According to r2SCAN meta-GGA, InRh5S8 (F-43m) (at 600 K) has a phonon frequency at which cumulative κ<sub>lat</sub> reaches 50% of the total of 58 cm-1 and a phonon frequency at which cumulative κ<sub>lat</sub> reaches 90% of the total of 161 cm-1.

According to HSE06+SOC, p-type transport in As2O8SrTi (C2/m, monoclinic) has a thermopower at 600 K for a doping level of 1e+18 cm⁻³ of 772 μV/K, a thermopower at 600 K for a doping level of 1e+19 cm⁻³ of 573 μV/K, a thermopower at 600 K for a doping level of 1e+20 cm⁻³ of 375 μV/K and a thermopower at 600 K for a doping level of 1e+21 cm⁻³ of 180 μV/K.

According to HSE06 hybrid DFT, BaBiO<sub>5</sub>N (#8) has an ε<sub>inf</sub> of 3.24, a refractive index of 1.80, a linear birefringence of 0.103, a normal-incidence reflectivity from ε<sub>∞</sub> of 0.082 and an electronic polarisability of 13.6 Å³ per formula unit.

At the r2SCAN meta-GGA level, barium orthogermanate (Ba<sub>2</sub>GeO<sub>4</sub>) (#14) shows a mean on-site interatomic force constant (IFC) for Ba of 98 N/m, a mean on-site interatomic force constant (IFC) for Ge of 589 N/m and a mean on-site interatomic force constant (IFC) for O of 189 N/m.